Calculated properties

1. tetragonal SSeZn2 (P-4m2), -3% biaxial strain in the (001) plane: Stillinger-Weber (force field) atomic volume 21 Å3/atom
2. trigonal GaN3ScY (P3m1): r²SCAN reciprocal of the direction-averaged inverse hole effective mass 0.665 m_0
3. tetragonal AgCo2Ta (P4/mmm): GGA-PBEsol average electron speed at the Fermi level 4.224 10⁵ m/s, Voigt–Reuss–Hill shear modulus 108.7 GPa, polycrystalline Young's modulus (Hill) 281.9 GPa, single-crystal elastic constant C11 356.5 GPa, single-crystal elastic constant C12 135.1 GPa, single-crystal elastic constant C13 196.6 GPa
4. chalcopyrite As2SnZn: PET-OMAD-S (machine-learned potential) (remark: without LO-TO splitting) highest phonon wavenumber at q = 0 (without LO–TO splitting) 240 cm⁻¹